Calculated properties

With DFT-r2SCAN, we obtain for Mn₂MoP₁₂ (C2/c) a magnitude of e²qQ/h at the Mn site of 42.4 MHz and a highest-frequency Mn NQR line of 11.5 MHz.
With DFT-r2SCAN, we obtain for Ga₆InZn₂ (C2/m) a magnitude of e²qQ/h at the In site of 147 MHz and a highest-frequency In NQR line of 24.2 MHz.
With DFT-r2SCAN, we obtain for Ga₂InTi₃ (P4/mmm) a magnitude of e²qQ/h at the Ga site of 34.3 MHz and a highest-frequency Ga NQR line of 17.2 MHz.
Calculations on BaIn₂P₂ (P6₃/mmc) with r2SCAN+rVV10 yield a magnitude of e²qQ/h at the In site of 190 MHz, a highest-frequency In NQR line of 31.6 MHz, a Vzz(P) of -3.58 ×10²¹ V/m² and an electric field gradient asymmetry η at the phosphorus nucleus of 0.00.
Calculations on AsBeNaO₄ (I4̄) with DFT-r2SCAN yield a magnitude of e²qQ/h at the Be site of 0.099 MHz, a highest-frequency Be NQR line of 0.050 MHz, a Vzz(As) of 0.94 ×10²¹ V/m², an electric field gradient asymmetry η at the arsenic nucleus of 0.00, a magnitude of e²qQ/h at the As site of 7.09 MHz and a highest-frequency As NQR line of 3.55 MHz.
Calculations on Cu₈GaZn₂ (C2/m) with DFT-r2SCAN yield a magnitude of e²qQ/h at the Ga site of 3.04 MHz and a highest-frequency Ga NQR line of 1.59 MHz.
With DFT-r2SCAN, we obtain for Au₃Ca₃Mg₂ (P6₃/mcm) a magnitude of e²qQ/h at the Mg site of 2.36 MHz and a highest-frequency Mg NQR line of 0.707 MHz.
With DFT-r2SCAN, we obtain for F₇KSc₂ (Cmmm) a magnitude of e²qQ/h at the Sc site of 4.00 MHz and a highest-frequency Sc NQR line of 0.850 MHz.
With DFT-r2SCAN, we obtain for Al₃GeSc₂ (R3̄m) a magnitude of e²qQ/h at the Al site of 6.55 MHz, a highest-frequency Al NQR line of 1.89 MHz, a Vzz(Ge) of 0.07 ×10²¹ V/m², an electric field gradient asymmetry η at the germanium nucleus of 0.00, a magnitude of e²qQ/h at the Ge site of 0.351 MHz and a highest-frequency Ge NQR line of 0.058 MHz.
With DFT-r2SCAN, we obtain for Ge₃Mg₂Ni₂ (C2/m) a magnitude of e²qQ/h at the Ni site of 7.30 MHz and a highest-frequency Ni NQR line of 4.09 MHz.
With DFT-r2SCAN, we obtain for La4NbN5 (I4) a magnitude of e²qQ/h at the Nb site of 114 MHz and a highest-frequency Nb NQR line of 18.9 MHz.
With DFT-r2SCAN, we obtain for N₂PuSr (P6₃/mmc) a magnitude of e²qQ/h at the N site of 0.627 MHz and a highest-frequency N NQR line of 0.470 MHz.
Calculations on Mn₃Ni (P6₃/mmc) with DFT-r2SCAN yield a magnitude of e²qQ/h at the Ni site of 17.7 MHz and a highest-frequency Ni NQR line of 9.02 MHz.
Calculations on BrCaO₂Sb (P2₁/m) with DFT-r2SCAN yield a magnitude of e²qQ/h at the Sb site of 463 MHz, a highest-frequency Sb NQR line of 133 MHz, a Vzz(Br) of 5.12 ×10²¹ V/m², an electric field gradient asymmetry η at the bromine nucleus of 0.62, a magnitude of e²qQ/h at the Br site of 38.2 MHz and a highest-frequency Br NQR line of 20.3 MHz.
With DFT-r2SCAN, we obtain for AlCaGe (Pnma) a magnitude of e²qQ/h at the Al site of 3.09 MHz, a highest-frequency Al NQR line of 0.894 MHz, a Vzz(Ge) of 8.01 ×10²¹ V/m², an electric field gradient asymmetry η at the germanium nucleus of 0.21, a magnitude of e²qQ/h at the Ge site of 37.9 MHz and a highest-frequency Ge NQR line of 6.30 MHz.
Calculations on GeLa₈Zn₂ (C2/m) with DFT-r2SCAN yield a magnitude of e²qQ/h at the Ge site of 30.3 MHz and a highest-frequency Ge NQR line of 4.92 MHz.
Calculations on Ca₂HfP₄Zr (P2/m) with DFT-r2SCAN yield a magnitude of e²qQ/h at the Zr site of 7.73 MHz and a highest-frequency Zr NQR line of 2.32 MHz.
Calculations on Fe₄MgNiO₈ (C2/m) with r2SCAN+U yield a magnitude of e²qQ/h at the Ni site of 7.15 MHz and a highest-frequency Ni NQR line of 3.58 MHz.
Calculations on Al₂EuPdPt (P4/nmm) with DFT-r2SCAN yield a magnitude of e²qQ/h at the Pd site of 119 MHz and a highest-frequency Pd NQR line of 35.5 MHz.
With DFT-r2SCAN, we obtain for Al₄Ge₂LaRu (P4/mmm) a magnitude of e²qQ/h at the Ru site of 12.5 MHz, a highest-frequency Ru NQR line of 3.76 MHz, a Vzz(Al) of -3.10 ×10²¹ V/m², an electric field gradient asymmetry η at the aluminum nucleus of 0.93, a magnitude of e²qQ/h at the Al site of 11.0 MHz and a highest-frequency Al NQR line of 2.93 MHz.
Calculations on AlFe₁₄V (Cmmm) with DFT-r2SCAN yield a magnitude of e²qQ/h at the Al site of 1.13 MHz and a highest-frequency Al NQR line of 0.320 MHz.
With r2SCAN+U, we obtain for Sr2HoCu2GaO7 (Ima2) a magnitude of e²qQ/h at the Cu site of 49.9 MHz, a highest-frequency Cu NQR line of 24.9 MHz, a Vzz(Ga) of -9.32 ×10²¹ V/m², an electric field gradient asymmetry η at the gallium nucleus of 0.21, a magnitude of e²qQ/h at the Ga site of 38.5 MHz and a highest-frequency Ga NQR line of 19.4 MHz.
Calculations on Ca₂CuGeSi₂ (Fmmm) with DFT-r2SCAN yield a magnitude of e²qQ/h at the Ge site of 26.2 MHz, a highest-frequency Ge NQR line of 4.35 MHz, a Vzz(Si) of -2.26 ×10²¹ V/m² and an electric field gradient asymmetry η at the silicon nucleus of 0.79.
With r2SCAN+rVV10, we obtain for Cl₈HfLi₂Sr (P1̄) a magnitude of e²qQ/h at the Sr site of 49.0 MHz, a highest-frequency Sr NQR line of 7.70 MHz, a Vzz(Hf) of 16.8 ×10²¹ V/m², an electric field gradient asymmetry η at the hafnium nucleus of 0.42, a magnitude of e²qQ/h at the Hf site of 1370 MHz and a highest-frequency Hf NQR line of 288 MHz.
With r2SCAN+U, we obtain for Cs₄LiO₁₂Pu₃ (I4/m) a magnitude of e²qQ/h at the Li site of 0.047 MHz and a highest-frequency Li NQR line of 0.023 MHz.
With DFT-r2SCAN, we obtain for NNi₂Ti₆ (C2/m) a magnitude of e²qQ/h at the N site of 0.117 MHz and a highest-frequency N NQR line of 0.115 MHz.
With r2SCAN+rVV10, we obtain for BaSrCu2Sb2 (P-3m1) a magnitude of e²qQ/h at the Sr site of 6.59 MHz, a highest-frequency Sr NQR line of 1.10 MHz, a Vzz(Cu) of 8.63 ×10²¹ V/m², an electric field gradient asymmetry η at the copper nucleus of 0.00, a magnitude of e²qQ/h at the Cu site of 45.9 MHz and a highest-frequency Cu NQR line of 22.9 MHz.
Calculations on BaPdSb (P6₃/mmc) with r2SCAN+rVV10 yield a magnitude of e²qQ/h at the Pd site of 61.6 MHz, a highest-frequency Pd NQR line of 18.5 MHz, a Vzz(Sb) of -18.6 ×10²¹ V/m², an electric field gradient asymmetry η at the antimony nucleus of 0.00, a magnitude of e²qQ/h at the Sb site of 244 MHz and a highest-frequency Sb NQR line of 73.3 MHz.
With r2SCAN+rVV10, we obtain for Ge₃STe₄Y₈ (R3̄m) a magnitude of e²qQ/h at the S site of 0.573 MHz and a highest-frequency S NQR line of 0.286 MHz.
Calculations on Al₂NbTa₂ (P4/mbm) with DFT-r2SCAN yield a magnitude of e²qQ/h at the Nb site of 8.09 MHz, a highest-frequency Nb NQR line of 1.35 MHz, a Vzz(Al) of 1.06 ×10²¹ V/m², an electric field gradient asymmetry η at the aluminum nucleus of 0.56, a magnitude of e²qQ/h at the Al site of 3.75 MHz and a highest-frequency Al NQR line of 1.07 MHz.
Calculations on SrHBr3 (Pna21) with r2SCAN+rVV10 yield a magnitude of e²qQ/h at the H site of 0.078 MHz and a highest-frequency H NQR line of 0.058 MHz.
With DFT-r2SCAN, we obtain for In₃La₂Mg₆ (P6̄2m) a magnitude of e²qQ/h at the In site of 130 MHz and a highest-frequency In NQR line of 21.5 MHz.